compound & space group & functional & remark & result \\
\hline
Na3H2At & I4/mmm & WC & - & hole eff. mass (directional harmonic avg.) 1.124 m0 \\
ordered PbSe$_{0.25}$S$_{0.75}$ & Pm-3m & r²SCAN+SOC & doubtful: it includes the strain energy of another functional's geometry & formation energy referenced to the Fm-3m phases of PbSe and PbS 10.06 meV/atom \\